Computed values

1. cubic In$_{2}$MnZnF$_{6}$ [Fm$\bar{3}$m], antimony dopant on a manganese site, on 1 of 4 sublattice sites: r2SCAN+rVV10 (remark: doubtful: the moment doesn't fit the electron count, so bands are partly filled on this k-mesh) calculated largest gap near E$_{F}$ 2.260 eV, calculated gap between the highest occupied and lowest unoccupied levels 0.000 eV
2. cubic ordered Nb$_{3}$Se$_{0.75}$S$_{0.25}$ [Fm$\bar{3}$]: HSE06 hybrid DFT (remark: doubtful: it includes the strain energy of another functional's geometry) heat of formation -0.27 eV atom⁻¹
3. orthorhombic TaMoS$_{3}$Te [Imm2], neutral tantalum on the molybdenum site, pure-element reservoirs, 24-atom supercell: r2SCAN meta-GGA (remark: doubtful: it includes the strain energy of another functional's geometry) formation energy -1.08 eV
4. cubic Ti$_{2}$MoPd [Fm$\bar{3}$m], (110) face, slab thickness = 4.4 Å: HSE06 hybrid DFT work function φ 4.27 eV
5. cubic Cs$_{3}$SO$_{4}$F [P$\bar{4}$3m], neutral native oxygen interstitial, 36-atom supercell: r2SCAN meta-GGA maximum displacement of a host atom from its unrelaxed position 0.477 Å
6. cubic NbRhCoGa [F$\bar{4}$3m]: HSE06 hybrid DFT (remark: doubtful: it includes the strain energy of another functional's geometry) heat of formation -0.71 eV atom⁻¹
7. monoclinic Hf$_{3}$NbTi$_{2}$C$_{6}$ [C2/m], neutral niobium on the hafnium site (site 1 of 2), 24-atom supercell: r2SCAN meta-GGA near-Fermi-level density of states (DOS, window half-width ≈ 0.4 eV) 0.220 states/eV per atom
8. GdNi4As2 [P42/mnm], (100) surface, 7.2 Å film: HSE06 hybrid DFT (remark: doubtful) work function φ 4.64 eV